Simulation summary

Compound  Space group  Case  Method  Remark  Result
the gas-phase dissociation CuO2 → CuO + O  -  -  B2GP-PLYP-D3(BJ)//ωB97X-D3(BJ)  not checked against measurements; the double hybrid and the other functionals disagree; a ground state's spin is unsure  bond dissociation energy D_0 1.70 eV
the gas-phase protolysis Ni(tmeda)Cl2 + HI → Ni(tmeda)ClI + HCl  -  tmeda: tetramethylethylenediamine  transition-state theory with Eckart tunneling on PBE0-D3(BJ)//ωB97X-D3(BJ)  the same calculation in ωB97M-V missed its lab check on rates  log10 of the high-pressure-limit rate constant (cm³ molecule⁻¹ s⁻¹) at 100 °C -11.9; log10 of the high-pressure-limit rate constant (cm³ molecule⁻¹ s⁻¹) at 200 °C -12.4; log10 of the high-pressure-limit rate constant (cm³ molecule⁻¹ s⁻¹) at 300 °C -12.6; log10 of the high-pressure-limit rate constant (cm³ molecule⁻¹ s⁻¹) at 400 °C -12.8
dissociative attachment process e + SnCl₂I → I + SnCl₂⁻ in the gas phase  -  -  r2SCAN-D4//ωB97X-D3(BJ)  not checked against measurements  thermochemical threshold E_th(0 K) -0.71 eV
α-quartz silica  P3₂21, no. 154  H in an interstitial position next to a substitutional Mg impurity at the Si site (Hᵢ–Mg_Si), charge -1, atom: O with 1 Si at 1.56 Å and 1 Mg at 1.84 Å, 1.8 Å from the defect  PBEsol ΔSCF on r2SCAN geometries  such values missed their lab check  O 1s core-level shift relative to the perfect crystal -3.17 eV
adsorbate-free Cu(100) surface  -  ordered monolayer of the alkyne C6H10 (R-C≡CH → RCC* + ½ H2, R = butyl)  rev-vdW-DF2  this kind of calculation missed its lab check  energetically most favorable coverage on a per-molecule basis (out of 3.94, 4.51 and 5.26) 3.94 molecules/nm²
5.7 HCl/nm² adsorbed on hydroxylated monoclinic HfO₂(001) with an initial bridging-OH coverage of 7.6 nm⁻²  -  removal of one surface atom as H2O(g), 1.05 nm² cell  rev-vdW-DF2//r2SCAN+rVV10  not checked against measurements; a rebuilt layer, which a real surface needn't reach; an upper bound  energy cost of removal at the easiest site found, with any ligands abstracted from the surface 1.01 eV
zinc-blende GaP  F-43m  interstitial Mg, charge +2  hybrid DFT (HSE06)  -  Mg–P interatomic distance (4 closest P neighbours) 2.43 angstrom; stretching force constant between magnesium and each of its 4 nearest phosphorus atoms 5.3 eV/Å²; Mg–Ga interatomic distance (6 closest Ga neighbours) 2.85 angstrom; stretching force constant between magnesium and each of its 6 nearest gallium atoms 2.3 eV/Å²
the reaction CNC(CH3)NCO* → CH3C(N)NC* + CO* on Ir(111)  -  -  RPBE//rev-vdW-DF2  not checked against measurements  reaction energy with each species adsorbed separately -0.34 eV
interstitial H atom in the subsurface layers of the Al/Rh-terminated RhAl(110) slab  -  the most weakly bound atom of an adsorbed layer of 10.6 H atoms/nm² (8 per cell), with the others left on the surface, most stable site 2.15 to 4.3 Å deep  rev-vdW-DF2  -  maximum host-atom displacement induced by all H atoms in the cell 0.20 angstrom; substrate deformation energy per supercell caused by all its H atoms 0.60 eV
amorphous InGaZnO4 of low density (5.53 g/cm³)  -  O atom (bonded to 1 Ga and 2 Zn; 3.39 Å from the defect) at interstitial H (charge -1; as H on metal; nearest metals Ga at 1.5 Å, Ga at 2.5 Å, Zn at 2.8 Å, Ga at 3.3 Å and Ga at 3.4 Å)  HSE06 on r2SCAN geometries  such values missed their lab check; a learned potential made the glass; usually not the lowest form at this charge; includes a lasting rearrangement of the glass  ¹⁷O quadrupolar coupling constant C_Q 5.03 MHz
zincblende Si₀.₅Ge₀.₅  F4̄3m, no. 216  H in an interstitial position next to a substitutional B impurity at the Ge site (Hᵢ–B_Ge), an ordered alloy, charge 0, C3v symmetry, atom: the defect's H, with 1 B and 1 Si as neighbours  DFT (r2SCAN)  -  B–H–Si bond angle 180 degrees
free-standing (011) slab of monoclinic (P21/c) ZrO₂ with 8 cation layers  -  at -3% biaxial strain, bare  one-shot HSE06 on r2SCAN+rVV10 orbitals and geometries  not checked against measurements  surface energy γ (mean of both faces, relative to the equally strained crystal) 1.4 J m⁻²; total energy minus that of the strain-free bulk P21/c structure 472.9 meV per cation; energy of the corresponding bulk at the same strain with respect to unstrained monoclinic (P21/c) bulk 69.5 meV per cation
aqueous-phase reaction of H₂F₃⁻ with SiH₂(SiH₃)-SiH₃ (Si cluster model) that breaks the Si-Si bond  -  3 further explicit waters, etchant at 1 mol/L, associative path  ωB97M-V/SMD//B3LYP-D4  this method missed its lab check  Gibbs free energy of the reactant complex relative to the separated reactants at 25 °C 29.6 kJ/mol; ΔG_TS1 vs. isolated reactants (Si–F bond making plus 2 H transfers, T = 25 °C) 70.9 kJ/mol; G_rel of the intermediate (adduct, 25 °C, separated reactants as reference) 64.4 kJ/mol; ΔG(TS2) vs. separated reactants (Si–Si cleavage, 2 H transfers, 25 °C) 100.3 kJ/mol; relative Gibbs energy of the post-reaction complex (25 °C, separated reactants as zero) -62.9 kJ/mol
non-crystalline HfO₂ layer over a non-crystalline InGa₃Zn₂O₈ underlayer  -  O atom (bonded to 2 Ga at 1.90 to 2.06 Å, 1 Hf at 2.17 Å and 1 In at 2.29 Å; 0.9 Å into the amorphous InGa3Zn2O8 from the interface) in a stack  PBEsol ΔSCF on HSE06 geometries  atoms' shifts narrowly missed their lab check; one small model of the interface  oxygen 1s binding energy minus its average over the interior of the amorphous InGa₃Zn₂O₈ layer 0.34 eV; initial-state O 1s core-level shift with respect to the average line position inside the a-InGa₃Zn₂O₈ 0.37 eV; screening contribution to the O 1s binding energy shift relative to the average in the amorphous InGa₃Zn₂O₈ interior -0.03 eV
bare Ru(0001)  -  bis(ethylcyclopentadienyl)ruthenium adsorbed on a full inhibitor layer of HCOOH (bound by HCOOH → CHO2* + ½ H2; 7.6 per nm²), 1.57 nm² cell  r2SCAN+rVV10  not checked against measurements  energy of molecular adsorption, with negative values meaning bound -0.92 eV
interstitial H in non-crystalline Ga-Zn oxide of metal ratio Ga:Zn = 1:1  -  mean over 7 sites with 1 Ga + 1 Zn around the site, Fermi level at the conduction band minimum, against ½H2  hybrid DFT (HSE06)  a learned potential made the glass; not checked against measurements  DFE in charge state -1 (hydride only in charge state -1) 0.70 eV
NbAl3  I4/mmm  interstitial H, most stable site, H next to 1 Nb and 4 Al  DFT (r2SCAN)  rough, from a coarse k-mesh  Ω_rel 1.9 Å^3
Rh thermal ALD on Rh(111) with Rh(CH₂CHCH₂)(CO)₂ as the precursor and H₂ as the co-reactant  -  doses: 10 Pa for 2 s then 100 Pa for 10 s, with 5 s purges  a mean-field microkinetic model on r2SCAN+rVV10//rev-vdW-DF2 (worse than guessing on published processes)  this model missed its lab check; the model has no sink for the precursor's carbon, so any that stays limits growth; the slab's lower magnetic state isn't used  low-temperature edge of the ALD window for temperatures scanned from 50 to 400 °C 125 °C
gas-phase dissociation CoHCl2⁺ (rearranged) → CoHCl⁺ (rearranged) + Cl  -  -  ωB97M-V//ωB97X-D3(BJ)  not checked against measurements; unsure, as CCSD(T) disagrees  dissociation energy at 0 K 3.03 eV
the aqueous cleavage of the Si-N bond of SiH-NH at a corner of the cage Si4(NH)6, whose other corners bear H (a cluster model of silicon nitride) by H3PO4  -  3 further explicit waters, etchant at 1 mol/L, direct path with no adduct  ωB97M-V/C-PCM//B3LYP-D4  this method missed its lab check  Gibbs free energy of the reactant complex relative to the separated reactants at 25 °C 3.7 kJ/mol; G_rel of the TS (Si–O formation + Si–N scission + 3 H transfers, 25 °C, zero at isolated reactants) 20.6 kJ/mol; relative Gibbs energy of the post-reaction complex (25 °C, separated reactants as zero) -107.5 kJ/mol
monocation [Fe(NH₃)(OH)(H₂O)₃]⁺ in water solution  -  trigonal bipyramidal, quintet  B3LYP-D4/C-PCM with 12 explicit outer waters  -  Fe–NH₃ distance (mean) 2.140 angstrom; mean Fe–OH bond distance 1.966 angstrom; d_avg(Fe–OH₂) 2.181 angstrom; number of H-bonds donated to outer-shell waters 7; number of hydrogen bonds donated to the solute by outer-shell water molecules 4
hydrogen interstitial close to the amorphous HfO₂/amorphous In₂O₃ interface  -  6.8 Å into the amorphous In2O3 from interface 2, bonded to 1 O at charge +1, bonded to 2 In at charge -1, Fermi level at the VBM of amorphous In2O3, against H2 molecules  hybrid DFT (HSE06)  one site in one model; its depth differs with its charge; not checked against measurements  formation energy (q = -1) 4.26 eV
V_O filled by one H in amorphous In-Ga-O, In:Ga = 1:1  -  charge -1, with H bonded to Ga at 1.61 Å, In at 2.14 Å, and 2.39 Å from the nearest O  DFT (r2SCAN)  a learned potential made the glass; this method's wavenumbers just missed their lab check  highest harmonic vibrational frequency of H 1693 cm-1; net atomic charge of H from Bader analysis -0.46 e
ferroelectric orthorhombic (Pca2_1) HfO₂(001) sandwiched between short-circuited Si-terminated NiSi₂(001) electrodes  -  8 cation planes thick, fluorite-type NiSi2 strained to fit the film, abrupt single-domain model, polarization counted from cubic fluorite, at the interface that the polarization points toward  r2SCAN+rVV10  not checked against measurements; the electrode is strained by up to 6.7%; an electrode reconstructed  areal density of O(film)–Si(electrode) contacts 7.6 per nm²; shortest contact distance between film O and electrode Si atoms 1.74 angstrom; average contact length d_avg from oxygen in the film to silicon in the electrode 1.74 angstrom; areal density of Hf(film)–Si(electrode) contacts 30.6 per nm²; shortest contact distance between film Hf and electrode Si atoms 2.77 angstrom; average contact length d_avg from hafnium in the film to silicon in the electrode 2.90 angstrom
gas-phase dissociation SnMe(NMe2)3⁻ → SnMe(NMe2)2⁻ + NMe2  -  -  ωB97M-V//ωB97X-D3(BJ)  not checked against measurements  dissociation energy at 0 K 0.59 eV
amorphous Si₄₄N₆₂H₂₆ (a model of SiN:H at 20 at.% H concentration)  -  reaction Si-H + H2S → Si-SH + H2 of one molecule with one Si-H bond, at one 1.48 Å bond picked for a low product, with the attacked Si bonded to 1 H and 3 N, and the leaving H to 1 Si  PBE0-D3(BJ) on r2SCAN+rVV10 geometries  not checked against measurements; the glass is a bond-switching model  reactant complex energy with respect to the isolated molecule and the empty glass -0.75 eV
aqueous equilibrium [Sn(H2O)6]⁴⁺ + Cl⁻ ⇌ [SnCl(H2O)5]³⁺ + H2O  -  -  PBE0-D3(BJ)/SMD//B3LYP-D4 with no outer waters  the same calculation in ωB97M-V/SMD missed its lab check; the method's mean absolute error on like measurements is 8.8 log units  log₁₀ K_bind (25 °C) 22.8
elementary step SiBrCl₃* + * → SiCl₃* + Br* on NbSi₂(101̄2) with Si termination  -  -  RPBE//rev-vdW-DF2  the reactant is unbound in this method, so this means little  reaction barrier measured from the adsorbed reactant 0.63 eV
a 4-atom Ir cluster on monolayer WS2  -  lowest form found, unreacted with the surface  DFT (PBEsol)  the same calculation in r2SCAN+rVV10 missed its lab check  energy gain per atom on clustering of isolated adatoms (positive if clustering is favorable) 1.39 eV; adatom detachment energy (one atom, final state an isolated adatom) 2.33 eV; formation energy per atom with respect to bulk metal 3.24 eV; energy released per atom on forming the adsorbed cluster from free gas-phase atoms (positive if exothermic) 5.13 eV
4H-silicon carbide  -  C vacancy next to a substitutional F impurity at the C site (V_C–F_C), 4H polytype, charge 0, spin 1/2, on the quasi-cubic site of C and the quasi-cubic site of C, about C1 symmetry, nucleus: Si with 4 C at 1.87 to 1.89 Å, 2.9 Å from the atom with the most spin  hybrid DFT (HSE06)  the isotropic part lacks core polarization  weakest principal silicon-29 hyperfine coupling -30.5 MHz; median-magnitude eigenvalue of A(²⁹Si) -31.6 MHz; largest-magnitude principal component of A(²⁹Si) -36.6 MHz
one Ti adatom on free-standing monolayer 1H-MoS₂ with two S vacancies, one per face at the closest possible separation, under 6% biaxial tensile strain  -  -  rev-vdW-DF2 on r2SCAN+rVV10 geometries  not checked against measurements; the saddle is unconfirmed; assumes that the spin changes freely; leaving the opening costs more  activation energy for penetration of the sheet from the site where it lands 0.88 eV
the gas-phase dissociative ionization e⁻ + TeMe(SiH3) → TeMe + SiH3⁺ + 2 e⁻  -  -  PBE0-D3(BJ)//ωB97X-D3(BJ)  not checked against measurements  thermochemical threshold E_th(0 K) 10.80 eV